Calculated properties

| compound | symmetry | case | functional | remark | result |
|---|---|---|---|---|---|
| RhAuIn4 | P4/mmm | - | SevenNet-0 (machine-learned potential) | - | formation energy -0.32 eV/atom |
| Sr2NiSi3 | Pmm2 | - | r²SCAN | - | lattice parameter along the a axis 3.943 Å; lattice parameter b 4.720 Å; c-axis length 7.147 Å |
| ordered Hg0.75Zn0.25Te | I-42m | - | GGA-PBEsol | - | theoretical energy gap between occupied and unoccupied states 0.016 eV |
| CoGa2 | Fddd | Ni dopant on a Co site, 1 out of 12 | HSE | - | average DOS within approximately ±0.4 eV of the Fermi level 0.330 states/eV per atom |
| ZrTi2Nb2N5 (110) surface | I4mm | 4.4 Å thick | HSEsol | - | WF 2.42 eV |
| CsCO3 | R-3c | (11-20) surface, 8.9 Å film | r2SCAN+D3(BJ) | - | WF 6.36 eV |
| BaZn3Al4 | P4/mmm | Sn dopant on an Al site, 1 out of 16 | GGA-PBEsol | doubtful | substitutional energy -0.14 eV |
| SrAgCu2Sb2 | P-3m1 | In dopant on a Sb site, 1 out of 8 | vdW-DF3-opt1 | doubtful: it includes the strain energy of another functional's geometry | substitutional energy 0.46 eV |
| MoPt | P4/mmm | - | LDA | - | average DOS within approximately ±0.2 eV of the Fermi level 0.882 states/eV per atom; Fermi velocity averaged over the Fermi surface 4.493 10⁵ m/s |
| Pd14ZnAl | P4/mmm | - | r²SCAN | - | average DOS within approximately ±0.4 eV of the Fermi level 1.047 states/eV per atom |
| Zr2IrP | P-1 | Ti dopant on a Zr site (next to 3 Ir and 4 P), 1 out of 16 | r²SCAN | - | average DOS within approximately ±0.4 eV of the Fermi level 0.634 states/eV per atom |
| Hf2CSe | R3m | - | GGA-PBEsol | - | cell volume per atom 15.4 Å3/atom |